crystal, symmetry, case, functional, remark, result
diamond cubic silicon, -, "C-Au pair (C(Si)–Au(Si)), Q = 0, S = 1/2, point group ~Cs", r²SCAN on HSE06 geometries, -, N↑ − N↓ summed over all Au atoms 0.17 electrons; N↑ − N↓ summed over all C atoms 0.01 electrons; N↑ − N↓ summed over all Si atoms 0.82 electrons
beta-Si3N4, P63/m, "interstitial Au, charge -2, spin 1/2, about Cs symmetry", DD-PBE0 on HSE06 geometries, this charge is never the stable one, N↑ − N↓ summed over all Au atoms 0.09 electrons; N↑ − N↓ summed over all N atoms 0.37 electrons; N↑ − N↓ summed over all Si atoms 0.54 electrons